Calculated properties

Q: What does transition-state theory on PBEsol with r²SCAN+rVV10's prefactor give for a single In atom adsorbed on Cu(100) (remark: the same calculation in r2SCAN+rVV10 missed its lab check on barriers; the prefactor is assumed, and may be tenfold off)?
A: The exchange rate per path with a surface atom at 25 °C is 0.00083 s⁻¹, the exchange rate per path with a surface atom at 100 °C is 1.0 s⁻¹, the exchange rate per path with a surface atom at 250 °C is 3500 s⁻¹ and the exchange rate per path with a surface atom at 400 °C is 320000 s⁻¹.